Task: estimate the DFT (r2SCAN) result for a free-standing 0.67 nm thick (100) film of NbP (I4₁md) (4 atomic planes, ordered array of 2.6 Cl adatoms per nm² on the upper surface).
Answer: Cl height above the topmost atom of the film 1.52 Å and shortest Cl(ads)–Nb interatomic distance 2.57 Å